Calculated properties

With DFT (PBEsol), we obtain for Co substituting for Ni (site 1 of 2) in TiNi2 (P63/mmc) (1 in 24) an electronic density of states near the Fermi level (within about 0.4 eV) of 1.359 states/eV per atom.